Q: What does HSE06 (partly with r²SCAN force constants) + T-matrix and Boltzmann transport give for Sn on the C site in 4H-SiC (P63mc) (4H, hexagonal carbon site, +1 charge state with 1 unpaired electron, electron-phonon scattering neglected, isotropic average) (remark: the same calculation in r2SCAN missed its lab check on dopants that give free carriers; the defect's scattering is probably a little low; leaves out scattering by the defect's spin or reorientation; rough, as its electronic state depends on the k-points)?
A: The threshold defect concentration (lowering the lattice thermal conductivity at 300 K by 10%) is 8.7e+17 cm⁻³ and the threshold defect concentration (lowering the lattice thermal conductivity at 300 K by 50%) is 2e+19 cm⁻³.

Task: estimate the r²SCAN + T-matrix and Boltzmann transport result for Re on Al's site in alpha-Al2O3 (R-3c) (charge +1, 3 unpaired electrons, no free-carrier scattering, averaged over directions) (remark: this method missed its lab check on dopants that give free carriers; the defect's scattering is probably a little low; leaves out scattering by the defect's spin or reorientation; may not be converged in the phonon mesh).
Answer: threshold defect concentration (lowering the lattice thermal conductivity at 300 K by 10%) 1.3e+19 cm⁻³ and threshold defect concentration (lowering the lattice thermal conductivity at 300 K by 50%) 2.4e+20 cm⁻³

Q: What does HSE06 (partly with r²SCAN force constants) + T-matrix and Boltzmann transport give for H on As's site in zinc-blende GaAs (F-43m) (charge +2, H relaxed off the site, no free-carrier scattering) (remark: the same calculation in r2SCAN missed its lab check on dopants that give free carriers; the defect's scattering is probably a little low; rough, as an atom is too loosely held to be harmonic)?
A: The threshold defect concentration (lowering the lattice thermal conductivity at 300 K by 10%) is 2.4e+18 cm⁻³ and the threshold defect concentration (lowering the lattice thermal conductivity at 300 K by 50%) is 3.5e+19 cm⁻³.

Q: What does r²SCAN + T-matrix and Boltzmann transport give for Al on the B site in cubic BAs (F-43m) (uncharged) (remark: this method missed its lab check)?
A: The threshold defect concentration (lowering the lattice thermal conductivity at 300 K by 10%) is 5.9e+17 cm⁻³ and the threshold defect concentration (lowering the lattice thermal conductivity at 300 K by 50%) is 7e+18 cm⁻³.

Task: estimate the r²SCAN + T-matrix and Boltzmann transport result for the phosphorus monovacancy (V_P) in 3C-GaP (defect charge +1, carrier-phonon scattering not included) (remark: this method missed its lab check on dopants that give free carriers; the defect's scattering is probably a little low; a lower structure may have been missed; this charge state may not be the stable one; rough, as an atom is too loosely held to be harmonic).
Answer: threshold defect concentration (lowering the lattice thermal conductivity at 300 K by 10%) 9.3e+17 cm⁻³ and threshold defect concentration (lowering the lattice thermal conductivity at 300 K by 50%) 1.5e+19 cm⁻³

Task: estimate the PBEsol (partly with r²SCAN force constants) + T-matrix and Boltzmann transport result for Be on the Mg site in MgO (Fm-3m) (charge q = 0, with off-site relaxation of Be) (remark: the same calculation in r2SCAN missed its lab check).
Answer: threshold defect concentration (lowering the lattice thermal conductivity at 300 K by 10%) 4e+19 cm⁻³ and threshold defect concentration (lowering the lattice thermal conductivity at 300 K by 50%) 6.6e+20 cm⁻³

Task: estimate the PBEsol (partly with r²SCAN force constants) + T-matrix and Boltzmann transport result for interstitial Cr in diamond cubic Si (Fd-3m) (charge +1, 5 unpaired electrons, no free-carrier scattering) (remark: the same calculation in r2SCAN missed its lab check on dopants that give free carriers; leaves out scattering by the defect's spin or reorientation).
Answer: threshold defect concentration (lowering the lattice thermal conductivity at 300 K by 10%) 8.1e+18 cm⁻³ and threshold defect concentration (lowering the lattice thermal conductivity at 300 K by 50%) 1.6e+20 cm⁻³

Task: estimate the r²SCAN + T-matrix and Boltzmann transport result for Fe on the Zn site in GaInZnO4 (R3m) (ordered structure, charge state +2, 4 unpaired electrons, phonon-carrier scattering neglected, directionally averaged) (remark: this method missed its lab check on dopants that give free carriers; the defect's scattering is probably a little low; leaves out scattering by the defect's spin or reorientation; the real, disordered material conducts heat much less well).
Answer: threshold defect concentration (lowering the lattice thermal conductivity at 300 K by 10%) 5.3e+19 cm⁻³

Task: estimate the r²SCAN + T-matrix and Boltzmann transport result for an interstitial C atom in wurtzite AlN (P63mc) (charge state -2, free-carrier scattering neglected, directionally averaged) (remark: this method missed its lab check on dopants that give free carriers; the defect's scattering is probably a little low).
Answer: threshold defect concentration (lowering the lattice thermal conductivity at 300 K by 10%) 4.6e+18 cm⁻³ and threshold defect concentration (lowering the lattice thermal conductivity at 300 K by 50%) 6.2e+19 cm⁻³

Q: What does PBEsol (partly with r²SCAN force constants) + T-matrix and Boltzmann transport give for a substitutional Al dopant in C (Fd-3m) (charge state +1, 2 unpaired electrons, free-carrier scattering neglected) (remark: the same calculation in r2SCAN missed its lab check on dopants that give free carriers; leaves out scattering by the defect's spin or reorientation; rough, as its spin state depends on the k-points)?
A: The threshold defect concentration (lowering the lattice thermal conductivity at 300 K by 10%) is 1.5e+18 cm⁻³ and the threshold defect concentration (lowering the lattice thermal conductivity at 300 K by 50%) is 2.3e+19 cm⁻³.

Task: estimate the PBEsol (partly with r²SCAN force constants) + T-matrix and Boltzmann transport result for the oxygen monovacancy (V_O) in bixbyite In2O3 (Ia-3) (uncharged) (remark: the same calculation in r2SCAN missed its lab check; a lower structure may have been missed; this charge state may not be the stable one).
Answer: threshold defect concentration (lowering the lattice thermal conductivity at 300 K by 10%) 1.7e+19 cm⁻³ and threshold defect concentration (lowering the lattice thermal conductivity at 300 K by 50%) 3.8e+20 cm⁻³

Task: estimate the r²SCAN + T-matrix and Boltzmann transport result for Au on the Si site in β-Si3N4 (P63/m) (orientational average, Au in an off-center position, net defect charge -3, free-carrier scattering omitted) (remark: this method missed its lab check on dopants that give free carriers; the defect's scattering is probably a little low; this method makes the pure crystal's conductivity far too high; a defect's relative effect may be much too large).
Answer: threshold defect concentration (lowering the lattice thermal conductivity at 300 K by 10%) 9.5e+17 cm⁻³ and threshold defect concentration (lowering the lattice thermal conductivity at 300 K by 50%) 1.5e+19 cm⁻³

Task: estimate the r²SCAN + T-matrix and Boltzmann transport result for Au on In's site in zinc-blende InP (F-43m) (charge -2, no free-carrier scattering) (remark: this method missed its lab check on dopants that give free carriers; the defect's scattering is probably a little low).
Answer: threshold defect concentration (lowering the lattice thermal conductivity at 300 K by 10%) 1.1e+18 cm⁻³ and threshold defect concentration (lowering the lattice thermal conductivity at 300 K by 50%) 3.3e+19 cm⁻³

Task: estimate the r²SCAN + T-matrix and Boltzmann transport result for the oxygen monovacancy (V_O) in argutite (GeO2) (charge state +2, free-carrier scattering neglected, directionally averaged) (remark: this method missed its lab check on dopants that give free carriers; the defect's scattering is probably a little low; a lower structure may have been missed; this charge state may not be the stable one).
Answer: threshold defect concentration (lowering the lattice thermal conductivity at 300 K by 10%) 3.7e+19 cm⁻³ and threshold defect concentration (lowering the lattice thermal conductivity at 300 K by 50%) 5.4e+20 cm⁻³

Q: What does r²SCAN + T-matrix and Boltzmann transport give for Pd on the Ge site in zinc-blende GeSi (ordered approximant, zero net defect charge) (remark: this method missed its lab check; rough, as its electronic state depends on the k-points; the real, disordered material conducts heat much less well; rough, as an atom is too loosely held to be harmonic)?
A: The threshold defect concentration (lowering the lattice thermal conductivity at 300 K by 10%) is 5.4e+17 cm⁻³ and the threshold defect concentration (lowering the lattice thermal conductivity at 300 K by 50%) is 1.1e+19 cm⁻³.

Task: estimate the HSE06 (partly with r²SCAN force constants) + T-matrix and Boltzmann transport result for Fe on B's site in BN (F-43m) (charge +1, no free-carrier scattering) (remark: the same calculation in r2SCAN missed its lab check on dopants that give free carriers; the defect's scattering is probably a little low; from a small supercell, whose images affect the defect strongly).
Answer: threshold defect concentration (lowering the lattice thermal conductivity at 300 K by 10%) 3.2e+18 cm⁻³ and threshold defect concentration (lowering the lattice thermal conductivity at 300 K by 50%) 7e+19 cm⁻³